First-principles data

| Formula | Space group | System | Theory | Result |
|---|---|---|---|---|
| BaPtIrSi2 | I-4m2 | - | SCAN+rVV10 | formation energy -0.89 eV atom⁻¹ |
| K2Ti4O9 | C2/m | - | r²SCAN+D3(BJ) | cell volume per atom 13.1 Å3/atom |
| CaMg2AgSi | I4mm | on the lattice of BaMg2AgSi | GGA-PBEsol | average distance from each atom to its closest neighbor 2.799 angstrom; mean Ca-site bond distance (CN = 16) 3.589 angstrom |
| ZnRhTe | F-43m | - | r²SCAN | cell parameter a 6.129 angstrom; density 8.535 g/cm^3; average distance from each atom to its closest neighbor 2.654 angstrom; minimum distance from Rh to its nearest neighbors 2.654 angstrom; longest Rh bond length in the first coordination shell 2.654 angstrom |
| SnV2S5Te | P3m1 | - | r²SCAN | total magnetic moment per atom 0.22 Bohr magnetons per atom |
| Pb3Hg3S2Se4 | Cm | - | HSE | computed lowest direct bandgap 1.269 eV |
| Cu2MnSbS4 | Fmm2 | spins parallel | r²SCAN | D(E) averaged from about 0.4 eV below to about 0.4 eV above EF 0.274 states/eV per atom; spin polarisation near the Fermi level 57.42 %; maximum local spin moment 3.897 μ_B |
| CI3F | Pnma | - | PBEsol+D3(BJ) | cell volume per atom 27.9 Å3/atom |
| Cu2SnTe3 | Imm2 | +1.5% biaxial strain in the (010) plane, other dimensions held | optB88-vdW | D(E) averaged from about 0.2 eV below to about 0.2 eV above EF 0.245 states/eV per atom; E_strained − E_unstrained 4.601 meV/atom; average of the two in-plane principal stresses (tension taken as positive) 1.449 GPa |
| Sb2Ga2SSe5 | P-3m1 | - | rev-vdW-DF2 | cell volume per atom 24.0 Å3/atom |
| tetragonal MoGe2 | - | - | MS2 | D(E) averaged from about 0.2 eV below to about 0.2 eV above EF 0.166 states/eV per atom; average vF 4.019 10⁵ m/s |
| Pb4Mg2Se5Te | P-3m1 | +1.2% biaxial strain in the (11-20) plane | PET-OMAD-S (machine-learned potential) | cell volume per atom 26.9 Å3/atom |